DFT results

Task: estimate the r2SCAN result for the substitutional Cu-S pair (both on Ru sites) in Ru (elemental ruthenium) (P63/mmc, no. 194) (96 sites, pair separation 4.81 Å, site-to-site distance 4.27 Å, zero shared host neighbours).
Answer: excess relaxation volume of the pair over the two separated defects combined 0.3 Å3, max. displacement of a matrix atom 0.07 Å, QTAIM atomic charge q(Cu) 0.06 e, shortest Cu-Ru interatomic distance 2.62 Å, distance of the copper atom from its nominal lattice position 0.03 Å and QTAIM atomic charge q(S) -0.52 e

Q: What does r2SCAN give for the Ti-F pair (Ti on Mo's site and F off-centre on a vacant Mo site) in Mo (Im-3m) (108-site supercell, 2.07 Å apart, on lattice sites 2.73 Å apart, sharing 1 host neighbour, F beside 3 Mo)?
A: The excess relaxation volume of the pair over the two separated defects combined is 0.3 Å3, the max. displacement of a matrix atom is 0.10 Å, the QTAIM atomic charge q(Ti) is 1.26 e, the shortest Ti-Mo interatomic distance is 2.73 Å, the distance of the titanium atom from its nominal lattice position is 0.05 Å and the QTAIM atomic charge q(F) is -0.80 e.

Task: estimate the r2SCAN result for the Pt-N complex (substitutional Pt and off-center substitutional N on two Ni sites) in NiSi (nickel monosilicide) (Pnma, no. 62) (MnP-type, supercell with 96 lattice sites, 3.44 Å apart after relaxation, sites 2.65 Å apart in the perfect lattice, no host neighbours in common, N next to 3 Si and 1 Ni atoms).
Answer: excess relaxation volume of the pair over the two separated defects combined -0.7 Å3, max. displacement of a matrix atom 0.51 Å, QTAIM atomic charge q(Pt) -1.66 e, shortest Pt-Si interatomic distance 2.34 Å, distance of the platinum atom from its nominal lattice position 0.08 Å and QTAIM atomic charge q(N) -2.18 e

Q: What does r2SCAN give for the Ta-Ta pair (Ta on Cu's site) in Cu (Fm-3m) (108-site supercell, 2.68 Å apart, on lattice sites 2.53 Å apart, sharing 4 host neighbours)?
A: The excess relaxation volume of the pair over the two separated defects combined is 0.8 Å3, the max. displacement of a matrix atom is 0.11 Å, the QTAIM atomic charge q(Ta) is 1.00 e, the shortest Ta-Cu interatomic distance is 2.56 Å and the distance of the tantalum atom from its nominal lattice position is 0.07 Å.